DFT results

With r²SCAN, we obtain for Ti2Ir5Ge (Pbam) an electric field gradient V$_{zz}$ at Ti of -1.47 ×10²¹ V/m², a Ti-site field-gradient asymmetry parameter of 0.23, an absolute value of the nuclear quadrupole coupling constant of titanium of 8.79 MHz, a highest ν$_{NQR}$(Ti) of 1.87 MHz, an electric field gradient V$_{zz}$ at Ge of 6.15 ×10²¹ V/m² and a Ge-site field-gradient asymmetry parameter of 0.92.

With r²SCAN, we obtain for double perovskite LiBa$_{2}$ReO$_{6}$ a mean atoms-in-molecules (AIM) basin volume for Li of 3.2 Å³, a mean atoms-in-molecules (AIM) basin volume for Ba of 21.5 Å³, a mean atoms-in-molecules (AIM) basin volume for Re of 8.4 Å³ and a mean atoms-in-molecules (AIM) basin volume for O of 13.2 Å³.

With r2SCAN+rVV10, we obtain for monoclinic CsInPuSe$_{3}$ (P2$_{1}$/m) an E$_{form}$ of -1.39 eV per atom.

Calculations on monoclinic NiH$_{2}$F$_{6}$ (C2/c) with r2SCAN+U yield a calculated band gap of 3.35 eV.